* KSn [Cmcm]: DFT-r2SCAN near-Fermi-level density of states (DOS, window half-width ≈ 0.2 eV) 0.450 states/eV per atom, orientationally averaged unscreened plasma frequency 2.482 eV, ρ_0λ averaged over transport directions 39.80 10⁻¹⁶ Ω m²